DFT results

[DFT-r2SCAN] Zn2Fe2Tc2O9 (P-3c1): volume = 10 Å^3/atom